Calculated properties

Compound & Symmetry & Case & Theory & Remark & Result \\
\hline
BaMnAs & P4/nmm & in the BaMnP lattice & DFT-PBEsol & - & mean nearest-neighbour (NN) spacing 2.631 Å; mean As-site bond distance (CN = 4) 2.378 Å \\
B3As2Sb & P-4m2 & in the B3P2Sb lattice & DFT-r2SCAN & - & mean nearest-neighbour (NN) spacing 2.057 Å; mean As-site bond distance (CN = 4) 2.032 Å \\
InAl3Sb4 & P-4m2 & in the GaAl3Sb4 lattice & DFT-PBEsol & - & mean nearest-neighbour (NN) spacing 2.650 Å; mean In-site bond distance (CN = 4) 2.752 Å \\
Ti3InC & Cmmm & in the Ti3InN lattice & DFT-r2SCAN & - & mean nearest-neighbour (NN) spacing 2.245 Å; mean C-site bond distance (CN = 6) 2.093 Å \\
TiPtSSe3 & P3m1 & in the ZrPtSSe3 lattice & r2SCAN+D3(BJ) & - & mean nearest-neighbour (NN) spacing 2.516 Å; mean Ti-site bond distance (CN = 6) 2.544 Å \\
SrCaCuGa & Amm2 & in the SrCaPdGa lattice & DFT-r2SCAN & - & mean nearest-neighbour (NN) spacing 2.791 Å; mean Cu-site bond distance (CN = 2) 2.455 Å \\
ScAlN2 & R-3m & +3% (0001) biaxial strain, out-of-plane dimension fixed & DFT-r2SCAN & - & mean nearest-neighbour (NN) spacing 2.171 Å; shortest Al–neighbor distance in the first coordination shell 2.127 Å; longest Al bond length in the first coordination shell 2.147 Å \\
Tl4SbBi3 & P-43m & in the In4SbBi3 lattice & DFT-r2SCAN & - & mean nearest-neighbour (NN) spacing 2.883 Å; mean Tl-site bond distance (CN = 4) 2.904 Å \\
InAlP2 & P3m1 & -2.25% uniaxial strain along [0001], other dimensions held & DFT-r2SCAN & - & mean nearest-neighbour (NN) spacing 2.393 Å; shortest P–neighbor distance in the first coordination shell 2.336 Å; longest P bond length in the first coordination shell 2.525 Å \\
CaZrF6 & Fm-3m & on the lattice of CaTiF6 & DFT-HSE06 & - & mean nearest-neighbour (NN) spacing 1.997 Å; mean Zr-site bond distance (CN = 6) 1.975 Å \\
Lu2Ru3Pt & R-3m & in the La2Ru3Pt lattice & DFT-PBEsol & - & mean nearest-neighbour (NN) spacing 2.821 Å; mean Lu-site bond distance (CN = 16) 3.203 Å \\
BaSeSO6 & R3 & +1.6% (0001) biaxial strain, out-of-plane dimension fixed & HSE06+D3 & - & mean nearest-neighbour (NN) spacing 1.659 Å; shortest S–neighbor distance in the first coordination shell 1.437 Å; longest S bond length in the first coordination shell 1.437 Å \\
Ti2NiAl3 & R-3m & in the Ti2PdAl3 lattice & DFT-r2SCAN & - & mean nearest-neighbour (NN) spacing 2.655 Å; mean Ni-site bond distance (CN = 6) 2.515 Å \\
2H-tungsten diselenide & - & [11-20], [0001] shear strain component = +4.5% & HSE06+D3 & - & mean nearest-neighbour (NN) spacing 2.512 Å; shortest W–neighbor distance in the first coordination shell 2.512 Å; longest W bond length in the first coordination shell 2.516 Å \\
SnSi3O8 & Immm & in the SnGe3O8 lattice & DFT-r2SCAN & - & mean nearest-neighbour (NN) spacing 1.861 Å; mean Si-site bond distance (CN = 6) 1.890 Å \\
Zr2SSe2Te & P3m1 & in the Ge2SSe2Te lattice & r2SCAN+rVV10 & - & mean nearest-neighbour (NN) spacing 2.639 Å; mean first-shell distance at the Zr site 2.600 Å \\
rubidium tetrafluorozincate & I4/mmm & in the Rb2CdF4 lattice & DFT-r2SCAN & - & mean nearest-neighbour (NN) spacing 2.305 Å; mean Zn-site bond distance (CN = 6) 2.125 Å \\
In4AlGaP2As4 & Cm & +1.5% (001) biaxial strain, out-of-plane dimension fixed & DFT-HSE06 & - & mean nearest-neighbour (NN) spacing 2.536 Å; shortest As–neighbor distance in the first coordination shell 2.476 Å; longest As bond length in the first coordination shell 2.682 Å \\
BaLaAg2Sb2 & P-3m1 & in the BaLaPd2Sb2 lattice & DFT-r2SCAN & - & mean nearest-neighbour (NN) spacing 2.922 Å; mean Ag-site bond distance (CN = 3) 2.675 Å \\
TiGaAl & P4/nmm & in the HfGaAl lattice & DFT-r2SCAN & - & mean nearest-neighbour (NN) spacing 2.688 Å; mean Ti-site bond distance (CN = 9) 2.840 Å \\
ScInN2 & P4/nmm & +1.5% biaxial strain in the (001) plane, other dimensions held & DFT-r2SCAN & - & mean nearest-neighbour (NN) spacing 2.258 Å; shortest N–neighbor distance in the first coordination shell 2.204 Å; longest N bond length in the first coordination shell 2.342 Å \\
Sn3Ge3S2Te4 & Cm & - & DFT-PBEsol & doubtful: the cells may differ in a second way, such as a distortion that only some of them made, so their differences needn't come from the stated change & mean nearest-neighbour (NN) spacing 2.742 Å; unit-cell parameter a 22.15 Å; unit-cell edge length c 7.237 Å \\
wurtzite aluminum nitride & - & [0001], [1-100] shear strain component = +0.75% & DFT-r2SCAN & - & mean nearest-neighbour (NN) spacing 1.886 Å; shortest Al–neighbor distance in the first coordination shell 1.885 Å; longest Al bond length in the first coordination shell 1.899 Å \\
tungsten monoboride & Cmcm & in the CrB lattice & DFT-r2SCAN & - & mean nearest-neighbour (NN) spacing 1.949 Å; mean W-site bond distance (CN = 7) 2.181 Å \\
Mg4IrPdIn2 & P-6m2 & in the Mg4IrNiIn2 lattice & DFT-r2SCAN & - & mean nearest-neighbour (NN) spacing 2.690 Å; mean Pd-site bond distance (CN = 11) 2.874 Å \\
Ti3Au & Cmcm & in the Ti3Rh lattice & DFT-r2SCAN & - & mean nearest-neighbour (NN) spacing 2.614 Å; mean Au-site bond distance (CN = 8) 2.714 Å \\
BaNiGa2 & R-3m & in the BaIrGa2 lattice & DFT-r2SCAN & - & mean nearest-neighbour (NN) spacing 2.769 Å; mean Ni-site bond distance (CN = 6) 2.535 Å \\
SnGe4Se4Te & R3m & +1.5% (0001) biaxial strain, out-of-plane dimension fixed & DFT-r2SCAN & - & mean nearest-neighbour (NN) spacing 2.726 Å; shortest Se–neighbor distance in the first coordination shell 2.677 Å; longest Se bond length in the first coordination shell 3.215 Å \\
Hf2WPd & P4/mmm & +4.5% strain along the [110] axis, no transverse cell relaxation & DFT-r2SCAN & - & mean nearest-neighbour (NN) spacing 2.851 Å; shortest Hf–neighbor distance in the first coordination shell 2.835 Å; longest Hf bond length in the first coordination shell 3.411 Å \\
LaAu2Sn2 & I4/mmm & in the LaAu2Ge2 lattice & DFT-r2SCAN & - & mean nearest-neighbour (NN) spacing 2.753 Å; mean Sn-site bond distance (CN = 5) 2.598 Å \\
KTaO3 & Pm-3m & +1.5% uniaxial strain along [110], other dimensions held & DFT-r2SCAN & - & mean nearest-neighbour (NN) spacing 2.170 Å; shortest O–neighbor distance in the first coordination shell 1.998 Å; longest O bond length in the first coordination shell 2.013 Å \\
KNa4Br5 & R-3m & in the KNa4Cl5 lattice & DFT-HSE06 & - & mean nearest-neighbour (NN) spacing 2.873 Å; mean Br-site bond distance (CN = 6) 2.898 Å \\